Q: What does DFT (PBEsol) give for hexagonal LaYRu6B4 (P6/mmm) (remark: doubtful: it includes the strain energy of another functional's geometry)?
A: The energy of mixing ΔE_mix (reference states: LaRu3B2 and YRu3B2, both in space group P6/mmm) is 8.717 meV per atom.